First-principles data

one-shot HSE06 on r2SCAN+rVV10 orbitals and geometries run on isolated slab with 8 metal-atom layers built from bulk P21/c ZrO2 in the (011) orientation, bare 1×2 slab (remark: not checked against measurements; the k-mesh can miss a band edge) finished: mean IE of the two faces = 7.06 eV, mean electron affinity of the two faces = 1.68 eV, calculated band gap (counting any surface states) = 5.38 eV
one-shot HSE06 on r2SCAN+rVV10 orbitals and geometries run on a free-standing (112) film of 8 cation layers cut from tetragonal (P42/nmc) Hf0.5Zr0.5O2, indexed on a 3.6 × 3.6 × 5.2 Å cell, Hf and Zr in alternate planes, 1×2 cell, bare (remark: not checked against measurements; the film left that phase as it relaxed, and what it became depends on the search; the k-mesh can miss a band edge) finished: mean IE of the two faces = 6.58 eV, mean electron affinity of the two faces = 1.37 eV, calculated band gap (counting any surface states) = 5.21 eV
r2SCAN+rVV10 run on a free-standing (112) film of 8 cation layers cut from tetragonal (P42/nmc) HfO2, indexed on a 3.6 × 3.6 × 5.2 Å cell, with 3 NH3 taken up on each face per 36 Å² cell (remark: not checked against measurements; the film left that phase as it relaxed, and what it became depends on the search; some molecules are loosely bound and turn easily; sensitive to the arrangement of H; the k-mesh can miss a band edge) finished: mean IE of the two faces = 5.08 eV, mean electron affinity of the two faces = 0.81 eV, calculated band gap (counting any surface states) = 4.26 eV